Simulation summary

Formula  Case  Functional  Remark  Zr–V pair migration energy along [110] (Cu sites) [eV]  Zr–V pair migration energy along [-110] (Cu sites) [eV]
Zr diffusion along the coincidence interface of Cu(001) with TiN(001)  commensurate 13:9 interface supercell, rotated 33.7°, TiN strained 1.5%/1.5%  GGA-PBEsol  the same calculation in r2SCAN missed its lab check; an idealized interface  1.87  1.87